When the reaction Y* + 3 F* + 2 HNMe2(g) → Y vacancy + YF(NMe2)2(g) + 2 HF(g) at a top Y atom (originally bonded to 8 F) on YF3(010) (1.66 nm² cell) is calculated with ωB97M-V//r2SCAN+rVV10 (remark: r2SCAN+rVV10 missed its lab check on which materials etch), the overall reaction energy, normalised to the number of atoms removed is 9.56 eV.
We ran B2GP-PLYP-D3(BJ)//ωB97X-D3(BJ) on the gas-phase dissociative electron attachment e⁻ + Me-amd → CH3NC(CH3)N + CH3⁻ (parent molecule: the neutral radical of the N,N'-dimethylacetamidinato ligand) (remark: not checked against measurements) and found that its reaction threshold energy from thermochemistry at 0 K is 3.12 eV.
We ran LDA on monoclinic P21/c ZrO₂ doped with 18.8% Ti on the cation sites (fully relaxed Zr₂₆Ti₆O₆₄ supercell, one special quasi-random structure) and found that its orientationally averaged static dielectric constant, clamped cell is 22.1, its smallest eigenvalue of the static εr tensor at zero strain change is 17.3, its intermediate principal static dielectric constant (strain-clamped) is 23.2 and its highest principal static relative permittivity at constant strain is 25.8.
When 3C-SiC (F-43m) with B on 1.56% of the C sites (7.6×10²⁰ cm⁻³) (periodic array of neutral dopants, at the undoped r2SCAN lattice, no spin-orbit coupling) is calculated with LAK on r2SCAN geometries (remark: not checked against measurements; its carriers are neither clearly free nor bound; the valence band edge is ill-defined), the energy of the lowest minority-spin VBM-derived level relative to the undoped VBM is -0.182 eV, the minority-spin spectral weight of the lowest level of the split valence band edge is 51 %, the doping-induced energy shift of the second-lowest VBM sublevel, minority spin is 0.340 eV and the spectral weight of the second-lowest VBM-derived level (minority spin) is 48 %.
When SiGe (F-43m) with N replacing 3.7% of the Si atoms (8.7×10²⁰ cm⁻³) (atomically ordered alloy, neutral dopants on a regular lattice, r2SCAN cell of the dopant-free crystal, SOC off) is calculated with HSE06 on r2SCAN geometries (remark: not checked against measurements; one dopant per cell can't show mixed charge states), the host-band free-carrier count per dopant is 0.00.
When an Oᵢ-Oᵢ pair in C-type yttria (charge -2, atom: O with 4 Y at 2.16 to 2.23 Å and 6 O at 2.61 to 2.70 Å, part of the defect) is calculated with r2SCAN ΔSCF (remark: such values missed their lab check), the EB(O 1s) − EB(O 1s, perfect crystal) is -1.32 eV, the initial-state contribution to the O 1s core-level shift relative to the perfect crystal is -1.42 eV and the final-state contribution to the O 1s core-level shift relative to the perfect crystal is 0.10 eV.
We ran r2SCAN+rVV10//rev-vdW-DF2 on the reaction CH2CCH* + O* → CH2CC* + OH* on Ir(211) (remark: not checked against measurements) and found that its ΔEr (each adsorbed species calculated separately) is -0.15 eV.
We ran r2SCAN+rVV10 on polar orthorhombic (Pca21) ZrO2 with Gd on 6.25% of the cation sites and compensating vacancies on 1.56% of the O sites ((001) film at -2% biaxial strain, one quasi-random Zr30Gd2O63 cell) (remark: not checked against measurements; 4f levels left out) and found that its calculated band gap Eg (counting any defect levels) is 4.04 eV.
When the reaction Mo((CH3)3CN)2(N(CH3)2)2(g) + 2 BH3(g) → Mo(s) + 2 BH2N(CH3)2(g) + 3 C2H4(g) + 2 HCN(g) + 3 H2(g) is calculated with ωB97M(2) with measured sublimation enthalpies (remark: the same calculation in ωB97M-V missed its lab check), the ΔHr at 298 K is 2.03 eV.
We ran PBEsol ΔSCF on r2SCAN+rVV10 geometries on a C atom (in C3H9Si; bonded to 3 H and Si; C-Si 1.86 Å) of the adsorbed product of the step SiMe3(NMe2) → SiMe3* + NMe2* on beta-Si₃N₄ (0001) (clean surface) (adsorption density 0.67 nm⁻²) (remark: its lab check passed, but had no case like this; the surface is metastable, as it has a lower form; the product may have lower forms) and found that its C 1s binding energy (referenced to the vacuum level of the adsorbate-free surface, calibrated to one measured line) is 289.25 eV.
We ran ωB97M-V/C-PCM//B3LYP-D4 on hydrolysis of the Si–O bond in the SiO₂ cluster model SiF₃-OSiF₃ by H2O in aqueous solution (associative pathway in pure water, 3 extra explicit H2O) (remark: this method missed its lab check) and found that its Δ‡G at 25 °C (greatest increase from the reactants or any preceding local minimum, counting those off the path) is 33.4 kJ mol⁻¹ and its log10 of the reaction rate per bond in 1/s from the Eyring equation for pure water at 25 °C is 6.9.
We ran r2SCAN on HSE06 geometries on Na_In in bixbyite indium(III) oxide (charge -1, spin 1/2, on the In site with 6 O at a mean 2.18 Å, about C1 symmetry, nucleus: O with 4 In at 2.17 to 2.24 Å, 2.68 Å from the atom with the most spin) (remark: this charge is never the stable one; in a test radical the isotropic part was over 25% off the all-electron value) and found that its ¹⁷O isotropic hyperfine coupling constant is -7.38 MHz and its anisotropic ¹⁷O hyperfine coupling constant b (A∥ = a + 2b) is -13.6 MHz.
When Ru_Zn in B4 zinc oxide (charge +3, spin 1/2, about Cs symmetry, nucleus: Zn with 4 O at 1.96 to 2.08 Å, 3.42 Å from the atom with the most spin) is calculated with HSE06 (remark: the isotropic part lacks core polarization), the ⁶⁷Zn principal hyperfine coupling constant (smallest in magnitude) is 2.23 MHz, the intermediate-magnitude principal value of the ⁶⁷Zn hyperfine tensor is 2.47 MHz and the ⁶⁷Zn HFC tensor eigenvalue of greatest magnitude is 4.85 MHz.
We ran PBEsol + harmonic transition-state theory on rescaled r2SCAN geometries and vibrations on an additional F atom in a-Ti₃₇Al₂₇C₃₆ (averaged over cells, tunneling neglected) (remark: not checked against measurements; a cell of the glass isn't fully settled; the glass itself settled at a site, which makes this unsure; a site's energy may be too low, if the glass itself settled; a most stable site has a host atom moved to another place, and a lower one may have been missed; for H in metallic glasses such barriers are mostly above the measured ones; a learned potential made the glass; may be off by several orders of magnitude) and found that its base-10 logarithm of the diffusivity in m²/s at 25 °C is -31.5, its base-10 logarithm of the diffusivity in m²/s at 100 °C is -26.5 and its base-10 logarithm of the diffusivity in m²/s at 400 °C is -17.6.
We ran r2SCAN+rVV10 on a full inhibitor layer of butanethiol (bound by BuSH + OH* → C4H9S* + H2O) on Cu₂O(100) with a bridging OH density of 5.6 nm⁻², as a model of the native oxide on Cu (lateral cell area 1.43 nm², 5.6 molecules per square nanometre) and found that its E_HOMO − E_vac of the slab is -3.59 eV and its E_LUMO of the slab relative to E_vac is -2.36 eV.
When the asymmetric 35.4° grain boundary (1 -4 1)/(-11 -4 5) (Σ27) in CsCl-type NiAl is calculated with RPBE (remark: not checked against measurements), the grain-boundary energy γGB is 1.13 J/m2.
We ran HSE06 ΔSCF on r2SCAN+rVV10 geometries on a C atom (in C5H16NSi, which has no bond to the surface; bonded to 3 H and N; one of 2 alike) of reacted SiMe3(NMe2) (turned into C5H16NSi (with H from the slab, with no bond to the surface)) on hydroxylated anatase TiO₂(001) at a terminal OH coverage of 4.7 nm⁻² (adsorption density 0.78 nm⁻²) (remark: its lab check passed, but had no case like this; the real surface's full reconstruction is left out; other products may be lower) and found that its C 1s binding energy (referenced to the vacuum level of the adsorbate-free surface, calibrated to one measured line) is 292.19 eV.
When the dissociation of adsorbed WF into adsorbed W and F on Si-terminated tetragonal WSi₂(112) is calculated with optB88-vdW//rev-vdW-DF2 (remark: the same calculation in rev-vdW-DF2 missed its lab check), the energy barrier for the surface reaction from the adsorbed initial state is 1.05 eV.
We ran CCSD(T)//ωB97X-D3(BJ) on the gas-phase dissociative electron attachment e⁻ + Si(allyl)F3 → SiF3⁻ + allyl (remark: not checked against measurements) and found that its reaction threshold energy from thermochemistry at 0 K is 1.26 eV.
We ran r2SCAN+rVV10 on rev-vdW-DF2 geometries on an ordered monolayer of the alkyne C12H5F17 (Si-H* + R-C≡CH → Si-CH=CHR*, R = 1H,1H,2H,2H-perfluorodecyl) on hydrogen-terminated silicon (111) surface with a single hydrogen atom on every outermost silicon atom (remark: not checked against measurements; a small difference, which magnifies errors) and found that its differential reaction energy per molecule from 2.23 to 2.61 molecules/nm² (negative = favorable) is -2.4 eV and its differential reaction energy per molecule from 2.61 to 3.13 molecules/nm² (negative = favorable) is -4.0 eV.
When a 5-layer stack of WSe2 in AbA BcB CaC BcB CbC stacking (sites lettered from the bottom, anions in capitals) is calculated with optB86b-vdW (remark: not checked against measurements), the lattice parameter fixed to that of the isolated monolayer is 3.297 Å, the interlayer binding energy per unit area per interface is 24.98 meV/Å², the ΔV (top vacuum − bottom vacuum) is -50.9 mV and the perpendicular 2D polarization P⊥ (positive from bottom to top) is -0.451 pC/m.
We ran HSE06 on r2SCAN+rVV10 geometries on Gd-doped monoclinic Hf₀.₅Zr₀.₅O₂ (P21/c) with Gd on 6.25% of cation sites and charge-compensating vacancies on 1.56% of O sites (on a (001) polar-phase template at +3% epitaxial strain, in its own energetically favored orientation, one Hf₁₅Zr₁₅Gd₂O₆₃ quasirandom configuration) (remark: not checked against measurements; 4f levels left out) and found that its HOMO energy relative to the polar Pca2_1 film, anion-aligned is 0.05 eV and its E_CBM − E_CBM(polar Pca21 film), aligned at the anions is 0.51 eV.
When the CF₃CH(O)CF₃ + H channel of gas-phase (CF₃)₂CHOH dissociation (parent molecule: hexafluoroisopropanol) is calculated with PBE0-D3(BJ)//ωB97X-D3(BJ) (remark: not checked against measurements), the BDE(0 K) is 4.46 eV.
We ran HSE06 on Si_Hf in monoclinic hafnia (charge -1, spin 1/2, about C1 symmetry, nucleus: O with 3 Hf at 2.05 to 2.15 Å, 2.74 Å from the atom with the most spin) and found that its ¹⁷O principal hyperfine coupling constant (smallest in magnitude) is -26.9 MHz, its ¹⁷O principal hyperfine coupling constant (middle by magnitude) is -27.1 MHz, its ¹⁷O HFC principal value Aii (greatest in magnitude) is -35.9 MHz and its core-polarisation term of the isotropic ¹⁷O HFCC is 1.66 MHz.